Computed values

Crystal; Space group; System; Functional; Remark; Result
amorphous InGaZnO4 (cooled at 3 K/ps); -; "O atom (bonded to 1 In and 2 Ga; 2.08 Å from the defect) at interstitial H (charge -1; as a hydroxyl; nearest metals Ga at 2.4 Å, In at 2.7 Å, Ga at 2.7 Å, In at 2.9 Å and Ga at 3.2 Å)"; r2SCAN meta-GGA; "not checked against measurements; a learned potential made the glass; it may ionize in a larger cell; metals trap two of the electrons, and in HSE06 such forms are almost never as stable as charge +1; without the cell's charged background, about 0.2 eV higher per unit of positive charge; with the core hole its sign may differ"; "O 1s BE shift (initial state only) vs. mean O BE of the defect-free film 0.48 eV; O 1s binding energy shift in the initial-state approximation, relative to the same atom without the defect 0.03 eV"
silicon (amorphous, hydrogenated, 10 at.% H, cell formula H₁₂Si₁₀₈); -; reaction Si-H + H2 → Si-H + H2 of one molecule with one Si-H bond, at one 1.5 Å bond picked as typical, with the attacked Si bonded to H at 1.50, Si at 2.33, Si at 2.35 and Si at 2.48 Å, and the leaving H to 1 Si, in the product; r²SCAN+rVV10; a learned potential made the glass; separation between the Si under attack and the incoming molecule's attacking H 1.50 Å
monoclinic ZrO2; P21/c; Al on Zr's site next to a vacancy of O, in its lowest form at each charge; DD-r²SCAN; not checked against measurements; "relaxation volume in charge state -1 with the Fermi level at the valence band maximum -3.4 Å³; relaxation volume in charge state -1 with the Fermi level at the conduction band minimum -3.7 Å³; ∂E^f/∂ε_biax, (001) plane, tensile ε > 0, q = -1, E_F = VBM 121 meV/%; strain sensitivity of the charged-state formation energy at the VBM, q = -1, uniaxial tensile stress along [100], signed per unit tensile strain -28 meV/%"
gas-phase EI fragmentation MoOBr₃ + e⁻ → [MoOBr₂]⁺ + Br + 2e⁻; -; -; r²SCAN-D4//ωB97X-D3(BJ); not checked against measurements; thermodynamic threshold (T = 0 K) 11.74 eV
gas-phase dissociative electron attachment e⁻ + Si(SiMe3)Cl3 → SiCl3 + SiMe3⁻; -; -; B2GP-PLYP-D3(BJ)//ωB97X-D3(BJ); not checked against measurements; thermodynamic threshold (T = 0 K) 2.80 eV
one Ag atom adsorbed on the Ta-terminated side of a clean θ-TaN(0001) slab; -; -; transition-state theory on RPBE with rev-vdW-DF2's prefactor; the same calculation in r2SCAN+rVV10 missed its lab check on barriers; "adatom hop rate per path along the easy diffusion direction at 25 °C 1.6e+10 s⁻¹; adatom hop rate per path along the easy diffusion direction at 100 °C 4e+10 s⁻¹"
first transition state in the aqueous cleavage of the B-O bond of B(OH)2-OPO(OH)2 (a cluster model of borophosphosilicate glass) by water; -; "3 further explicit waters, in pure water, associative path; at this point: B-O forms"; ωB97M-V/SMD//B3LYP-D4; -; "bond order (Wiberg) of the B–O linkage to the departing fragment 0.82; q_IAO(central B) 0.93 e; q_IAO(leaving O) -0.84 e; B-O Wiberg bond order (forming bond) 0.23"
H₂ adsorbed on the Si-terminated NiSi₂(111) surface; -; -; rev-vdW-DF2; -; "adsorption-induced change in zero-point energy 0.03 eV; net QTAIM charge on the adsorbate -0.01 e; ΔΦ_ads at an area of 1.15 nm² per adsorbate 0.00 eV; largest harmonic frequency of the adsorbed species 4277 cm⁻¹"
SnS-structured SnS in the monolayer limit; -; under +2% biaxial strain, relaxed from a polar initial structure; r²SCAN+rVV10; not checked against measurements; "a_armchair 4.423 Å; length of the zigzag lattice vector 4.044 Å; thickness d (outermost atomic plane to outermost atomic plane) 2.91 Å; metal off-centring along the armchair axis 0.489 Å; in-plane polarization P_2D 356 pC/m; metal-ion effective charge averaged over its polar off-centering 4.1 e"
CaHfO₃ in its perovskite form; -; (111)-oriented single-domain P21/c film, misfit strain u_m = 0%, pseudocubic axes ordered a ≤ b ≤ c, 0 K, fixed-strain boundary conditions; DFT-LDA; not checked against measurements; "mean zero-frequency dielectric permittivity ε(0) 30.6; static dielectric constant ε_s normal to the film plane 30.4; static dielectric tensor component ε_aa 41.0; static dielectric tensor component ε_bb 25.5; ε_c(0) 25.5"
isolated neutral In–Hf atom pair; -; lowest electronic state found, relative to the separated-atom limit; scalar-relativistic Hartree-Fock; "not checked against measurements; lacks spin-orbit coupling, which matters here"; "E_int at R = 1.8 Å 12.68 eV; E_int at R = 2 Å 5.966 eV; E_int at R = 2.2 Å 2.514 eV; E_int at R = 2.4 Å 0.797 eV; E_int at R = 2.6 Å -0.090 eV"
YAl₃; P6₃/mmc; 0.2 atomic percent excess yttrium; r²SCAN + transition-state theory with r²SCAN vibrations; "this method missed its lab check on diffusion in compounds; a lower path may exist"; "in-plane (basal) diffusion activation energy Q at 300 °C for net transport of entire formula units (not tracer diffusion) 3.00 eV; base-10 logarithm of the in-plane (basal) formula-unit diffusion coefficient for net, non-tracer transport, in cm²/s, at 100 °C -41.7; base-10 logarithm of the in-plane (basal) formula-unit diffusion coefficient for net, non-tracer transport, in cm²/s, at 300 °C -27.5; base-10 logarithm of the in-plane (basal) formula-unit diffusion coefficient for net, non-tracer transport, in cm²/s, at 400 °C -23.6; pre-exponential factor of the net-transport (non-tracer) diffusion coefficient of whole formula units in the basal plane 0.07 cm²/s; ΔV* of the net-transport diffusivity of whole formula units (not tracer), in the basal plane 0.93 atomic volumes"